Simulation summary

| Formula | Space group | System | Method | Remark | Result |
|---|---|---|---|---|---|
| AuGaNiPt | P4mm | - | DFT-LDA | - | density of states within about 0.4 eV of the Fermi level 0.392 states/eV per atom |
| PtSe2Te2Zr | P3m1 | neutral vacancy on the Te sublattice (V_Te) (site 4 of 4), 36-atom supercell | rev-vdW-DF2 | doubtful | density of states within about 0.4 eV of the Fermi level 0.322 states/eV per atom |
| Cu5Pt2Zn | Pbam | - | vdW-DF2 | - | density of states within about 0.4 eV of the Fermi level 0.224 states/eV per atom |
| L12 NbRu3 | - | Zn on the Nb site (Zn_Nb), 1 out of 8 | r2SCAN+SOC | - | density of states within about 0.4 eV of the Fermi level 1.073 states/eV per atom |
| cubic Laves phase Ir2Yb | - | - | DFT (PBEsol) | doubtful: two programs disagree under PBEsol | density of states within about 0.4 eV of the Fermi level 4.447 states/eV per atom |
| HfS3Te3Zr2 | P1 | Se on the S site (Se_S) (next to 2 Hf and 1 Zr), 1 out of 12 | HSEsol | - | density of states within about 0.4 eV of the Fermi level 0.125 states/eV per atom |
| AgCu8In3 | P3m1 | Sn substituting for In (next to 3 Ag, 12 Cu and 1 In), 1 in 9 | r2SCAN meta-GGA | - | density of states within about 0.4 eV of the Fermi level 0.285 states/eV per atom |
| CaIn4La2Sr | R-3m | Ag on the In site (Ag_In) (14-fold site), 1 out of 16 | r2SCAN-L | - | density of states within about 0.4 eV of the Fermi level 0.669 states/eV per atom |
| Fe4Co3Ni | Pmmm | neutral Fe vacancy (next to 6 Co and 2 Ni), 32-atom cell | N12 | - | density of states within about 0.4 eV of the Fermi level 0.991 states/eV per atom; spin polarisation near the Fermi level -71.03 %; net spin moment of the cell 62.71 μB; largest spin moment on one atom 2.692 μB |
| Al4NP3 | Pm-3m | - | LAK | - | density of states within about 0.4 eV of the Fermi level 0.202 states/eV per atom |
| Na2MnNiO4 | P2/m | neutral Mn vacancy, 32-atom cell | DFT (PBEsol) | - | density of states within about 0.4 eV of the Fermi level 0.270 states/eV per atom; spin polarisation near the Fermi level 29.01 %; net spin moment of the cell 12.97 μB; largest spin moment on one atom 2.695 μB |
| PSSb2Sc4 | Cmmm | - | r2SCAN meta-GGA | - | density of states within about 0.4 eV of the Fermi level 0.319 states/eV per atom; shear modulus (Hill average) 50.77 GPa; Young's modulus (Hill average) 126.0 GPa; energy of mixing from Sc4Sb3S and Sc4P3S in the Cmmm structure 86.26 meV/atom; Poisson's ratio (Hill average) 0.241; longitudinal speed of sound in a polycrystal 5.713 km/s |
| Ba2TiRuO6 | I4/mmm | neutral O vacancy, 30-atom cell | DFT (PBEsol) | - | density of states within about 0.4 eV of the Fermi level 0.348 states/eV per atom; spin polarisation near the Fermi level -47.03 %; net spin moment of the cell 5.992 μB; largest spin moment on one atom 1.457 μB |
| MnCo2Ge | P4/mmm | - | DFT (PBEsol) | doubtful | density of states within about 0.4 eV of the Fermi level 0.478 states/eV per atom |
| Al2C4W3Zr3 | P3m1 | neutral W-on-Zr antisite defect (W_Zr) (site 3 of 3), 48-atom supercell | HSE06 hybrid DFT | - | density of states within about 0.4 eV of the Fermi level 0.333 states/eV per atom |
| Ca5Sr3 | R-3m | neutral vacancy on the Sr sublattice (V_Sr) (next to 3 Ca and 9 Sr), 32-atom supercell | r2SCAN meta-GGA | - | density of states within about 0.4 eV of the Fermi level 1.129 states/eV per atom |